Calculated properties

Be1 Cu2 Se4 Si1 [I-42m] by r2SCAN meta-GGA -> bulk modulus B0 76 GPa
Cs1 O6 Sc1 Sn2 [P2/m] by r²SCAN+rVV10 -> bulk modulus B0 66 GPa
Nd3 O7 Ta1 [C222₁] by r2SCAN meta-GGA -> bulk modulus B0 139 GPa
KBr3 [R-3m] by r²SCAN+rVV10 -> bulk modulus B0 16 GPa